Crystal	Case	Functional	Remark	Principal ¹³⁹La hyperfine value (smallest in size) [MHz]	Principal ¹³⁹La hyperfine value (middle in size) [MHz]	Principal ¹³⁹La hyperfine value (largest in size) [MHz]
hexagonal lanthana	strontium-vacancy pair (Sr_La–v_O), charge 0, spin 1/2, on the O site with 6 La at a mean 2.73 Å, about Cs symmetry, nucleus: La with 6 O at 2.30 to 2.76 Å, 3.93 Å from the atom with the most spin, mean of 2 alike	hybrid DFT (HSE06)	the isotropic part lacks core polarization	123	124	190